[PBEsol] AlIn2Sb3 in Imm2, +2% uniaxial strain along [100]: density of states within about 0.4 eV of the Fermi level = 0.349 states/eV per atom, energy relative to the unstrained cell = 4.457 meV/atom, uniaxial stress, positive in tension = 2.736 GPa
[LDA] Fe1 O4 Pt1 in Imm2, No. 44: density of states within about 0.4 eV of the Fermi level = 0.522 states/eV per atom, largest spin moment on one atom = 1.330 μB
[HSE06] Co3 Pd1 S4 Se4 in C2/m, No. 12: density of states within about 0.4 eV of the Fermi level = 0.307 states/eV per atom
[LDA] Nb3WFe2 in P4/mmm, no spin: density of states within about 0.4 eV of the Fermi level = 1.091 states/eV per atom
[SG4] Co1 In8 Sc2 in P4/mmm, No. 123: density of states within about 0.4 eV of the Fermi level = 0.444 states/eV per atom
[vdW-DF2] Mo2 S3 Te5 V2 in P3m1, No. 156: density of states within about 0.4 eV of the Fermi level = 0.391 states/eV per atom, spin polarisation near the Fermi level = 2.74 %, largest spin moment on one atom = 1.049 μB
[rev-vdW-DF2] Ge1 Ru2 Si1 in P3m1, No. 156 (remark: doubtful): density of states within about 0.4 eV of the Fermi level = 0.218 states/eV per atom
[r2SCAN] Al4 Ti5 in P6₃/mcm, No. 193, at the lattice parameters of Zr₅Al₄: density of states within about 0.4 eV of the Fermi level = 0.934 states/eV per atom, spin polarisation near the Fermi level = -2.49 %, largest spin moment on one atom = 0.962 μB
[GAM] Mg2ScNi9 in R-3m, +1% biaxial strain in the (0001) plane: density of states within about 0.4 eV of the Fermi level = 1.047 states/eV per atom, spin polarisation near the Fermi level = -42.85 %, largest spin moment on one atom = 0.388 μB
[HSE06] Al1 In7 Sb8 in Pmm2, No. 25 (remark: doubtful): density of states within about 0.4 eV of the Fermi level = 0.330 states/eV per atom
[HSE06] Mn6 Zn7 in R3̄m, No. 166 (remark: not the ground state): density of states within about 0.4 eV of the Fermi level = 0.375 states/eV per atom, spin polarisation near the Fermi level = -53.51 %, largest spin moment on one atom = 4.471 μB
[PBEsol] HfTiFe4 in P-3m1: density of states within about 0.4 eV of the Fermi level = 1.105 states/eV per atom, spin polarisation near the Fermi level = -8.94 %, shear modulus (Hill average) = 82.33 GPa, Young's modulus (Hill average) = 209.4 GPa, elastic constant C11 = 248.0 GPa, elastic constant C12 = 82.86 GPa
[BEEF-vdW] La8P2Te4SeS in C2/m: density of states within about 0.4 eV of the Fermi level = 0.569 states/eV per atom
[PBEsol] Cr1 Mo1 N4 W2 in P6̄, No. 174: density of states within about 0.4 eV of the Fermi level = 0.516 states/eV per atom, spin polarisation near the Fermi level = 2.26 %, largest spin moment on one atom = 0.167 μB, energy relative to the P-6m2 order = -7.162 meV/atom
[r2SCAN+SOC] Mg3PdAu5Zn3 in Imm2: density of states within about 0.4 eV of the Fermi level = 0.252 states/eV per atom
[HSE06] In1 Pb1 Pt10 in Pmmm, No. 47: density of states within about 0.4 eV of the Fermi level = 0.585 states/eV per atom
[rVV10] C₁₄H₈AuSb₆O₂ in P1̄, No. 2, P = 3 GPa: density of states within about 0.4 eV of the Fermi level = 0.099 states/eV per atom
[LDA] Mn1 Rh1 in Pm3̄m, No. 221, ferromagnetic alignment: density of states within about 0.4 eV of the Fermi level = 0.836 states/eV per atom, spin polarisation near the Fermi level = 62.79 %, largest spin moment on one atom = 3.279 μB; vs experiment: Mn1 Rh1 (tetragonal CuAu (L1_0) type, P4/mmm): ordered moment = 2.3 μB (for Mn, 77 K, neutron diffraction)
[HSE03] Hf8 Pd1 Ru3 in P4/mmm, No. 123: density of states within about 0.4 eV of the Fermi level = 0.747 states/eV per atom
[r2SCAN] In3Al2B2N7 in I4mm, at 3 GPa: density of states within about 0.4 eV of the Fermi level = 0.115 states/eV per atom
[PBEsol] C2 Ge1 Sc3 in P6₃/mmc, No. 194, -2.25% (112̄0) biaxial strain: density of states within about 0.4 eV of the Fermi level = 0.599 states/eV per atom, energy relative to the unstrained cell = 7.204 meV/atom, mean in-plane stress, positive in tension = -3.839 GPa
[HSE06] Ag1 Au1 Fe4 Y6 in I4/mmm, No. 139 (remark: doubtful: it relaxed to a cell whose proportions differ from the given one's by over 8%): density of states within about 0.4 eV of the Fermi level = 0.555 states/eV per atom, spin polarisation near the Fermi level = -5.31 %, largest spin moment on one atom = 3.521 μB
[HSE06] HfV2N3 in P21/m, on the lattice of HfTi2N3: density of states within about 0.4 eV of the Fermi level = 0.159 states/eV per atom
[GFN1-xTB (tight binding)] Mo1 Nb1 Re1 Se8 W1 in Pmm2, No. 25: density of states within about 0.4 eV of the Fermi level = 0.476 states/eV per atom
[LDA] C₂₀H₁₆Br₄FeS₈Se₈ in P1̄, No. 2, -1.6% (010) biaxial strain: density of states within about 0.4 eV of the Fermi level = 0.117 states/eV per atom, spin polarisation near the Fermi level = -40.93 %, largest spin moment on one atom = 3.486 μB
[BEEF-vdW] paramontroseite VO₂, +2% strain along the [001] axis, no transverse cell relaxation: density of states within about 0.4 eV of the Fermi level = 0.515 states/eV per atom, spin polarisation near the Fermi level = 96.25 %, largest spin moment on one atom = 1.054 μB
[r2SCAN+D3(BJ)] C2 Cu1 N2 Se2 in P2₁/c, No. 14, at the lattice parameters of C₂HgN₂Se₂: density of states within about 0.4 eV of the Fermi level = 0.307 states/eV per atom, spin polarisation near the Fermi level = -46.02 %, largest spin moment on one atom = 0.334 μB
[MS0] S1 Se1 V1 in Cm, No. 8, AFM, alternating (010) planes: density of states within about 0.4 eV of the Fermi level = 0.385 states/eV per atom, largest spin moment on one atom = 0.591 μB
[PBEsol] Co1 Ga2 Ni1 in P4/mmm, No. 123, P4/mmm ordered phase, 11% dissimilar pairs: density of states within about 0.4 eV of the Fermi level = 0.529 states/eV per atom, spin polarisation near the Fermi level = 3.58 %, largest spin moment on one atom = 0.319 μB
[r2SCAN] Cr1 Mo1 N4 V2 in P3m1, No. 156, P3m1 ordered phase, 9% dissimilar pairs: density of states within about 0.4 eV of the Fermi level = 0.467 states/eV per atom
[PBEsol] Ge5SnSe4Te2 in Pmm2: density of states within about 0.4 eV of the Fermi level = 0.336 states/eV per atom
[r2SCAN] HfZrV6Ge4 in Amm2, -2.4% biaxial strain in the (001) plane (remark: doubtful: the average over energy may be far from the value at the Fermi level itself, and can even change the other way): density of states within about 0.4 eV of the Fermi level = 0.460 states/eV per atom